Calculated properties

We ran DD-RSH-CAM on P on B's site in BN [F-43m] (remark: a charge may not be stable) and found that its charge-state transition level (+2/+1) referenced to the VBM is 4.82 eV, its charge-state transition level (+2/+1) under the CBM is 1.72 eV, its charge-state transition level (+1/0) referenced to the VBM is 4.89 eV and its charge-state transition level (+1/0) under the CBM is 1.65 eV. When the intralayer interstitial Te_i in unsupported monolayer GaTe is calculated with rev-vdW-DF2 (remark: the same atoms are lower as another defect; one charge is never the lowest in HSE06 (negative U); such values missed their lab check), the charge-state transition level (0/−1) referenced to the VBM is 1.98 eV, the charge-state transition level (0/−1) under the CBM is -0.53 eV, the vacuum-referenced (0/-1) charge transition level is -3.52 eV, the charge-state transition level (−1/−2) referenced to the VBM is 1.64 eV, the charge-state transition level (−1/−2) under the CBM is -0.19 eV and the vacuum-referenced (-1/-2) charge transition level is -3.85 eV. We ran r2SCAN with HSE06 band edges on the As interstitial in rhombohedral yttrium oxyfluoride (remark: a lower state may be missing; the host's gap may be too narrow) and found that its charge-state transition level (+1/−1) referenced to the VBM is 3.72 eV and its charge-state transition level (+1/−1) under the CBM is 2.92 eV. We ran HSE06 on oxygen interstitial in melt-quenched amorphous InGaZnO₄ (270 K/ps) (at a site where it rests at charge 0 as a peroxide ion, with O bonded to Ga at 2.10 Å, In at 2.19 Å, Ga at 2.28 Å, and O bonded to In at 2.22 Å, In at 2.24 Å) (remark: a learned potential made the glass; not checked against measurements, and a related check on crystals missed; one site in one model; includes a lasting rearrangement of the glass) and found that its charge-state transition level (0/−2) referenced to the VBM is 1.44 eV. We ran r2SCAN on Hg incorporated on the Hf sublattice in monoclinic hafnia [P2₁/c] (net spin 1 μB at charge -3 and 0 μB at charge -4, in a metastable form at charge -3) (remark: one charge is never the lowest (negative U); it has rearranged away from the named sites; this method missed its lab check) and found that its charge-state transition level (−3/−4) referenced to the VBM is 3.04 eV and its charge-state transition level (−3/−4) under the CBM is 1.54 eV. When the C interstitial in monoclinic gallium(III) oxide (net spin 1 μB at charge -1 and 0 μB at charge -2) is calculated with r2SCAN (remark: this method missed its lab check), the charge-state transition level (−1/−2) referenced to the VBM is 2.95 eV and the charge-state transition level (−1/−2) under the CBM is 0.08 eV. When interstitial Ru in amorphous SiBCN containing 8% H (mean over cells' lowest sites) is calculated with r2SCAN (remark: not checked against measurements; the glass is a bond-switching model; the guest binds to a flaw of the glass in some cells), the charge-state transition level (0/−1) referenced to the VBM is 1.98 eV. We ran r2SCAN on C on Al's site next to F on O's site in alpha-Al2O3 [R-3c] (in its lowest form at each charge) (remark: not checked against measurements) and found that its charge-state transition level (+2/+1) referenced to the VBM is 3.47 eV, its pressure dependence of the (+2/+1) level above EV, d(ET − EV)/dP is -20 meV/GPa and its pressure coefficient of the depth of the (+2/+1) charge transition level below the conduction band edge is 69 meV/GPa. When interstitial As in ferroelectric LiTaO3 [R3c] is calculated with DD-RSH-CAM (remark: a lower state may be missing; the guest may have taken a host atom's site; this method missed its lab check), the charge-state transition level (+3/−1) referenced to the VBM is 5.08 eV and the charge-state transition level (+3/−1) under the CBM is 1.54 eV. We ran G₀W₀@r2SCAN + r2SCAN relaxation energies on interstitial Zn in diamond cubic Si [Fd-3m] (remark: a lower state may be missing; a charge may not be stable; not converged with the cell's size; not checked against measurements) and found that its charge-state transition level (+2/+1) referenced to the VBM is 0.36 eV. When a vacancy of As in free-standing monolayer arsenene (buckled honeycomb) is calculated with HSE06 (remark: such values missed their lab check), the charge-state transition level (0/−1) referenced to the VBM is 1.72 eV, the charge-state transition level (0/−1) under the CBM is 0.55 eV and the vacuum-referenced (0/-1) charge transition level is -4.14 eV. When Y incorporated on the Ta sublattice in B-tantala is calculated with r2SCAN with HSE06 band edges + a polaron self-interaction correction (remark: a charge may not be stable; less sure for a partly filled d or f shell; the host's gap is unsure; the carriers probably lie mostly on the host's atoms), the charge-state transition level (−1/−2) referenced to the VBM is 1.18 eV and the charge-state transition level (−1/−2) under the CBM is 3.56 eV.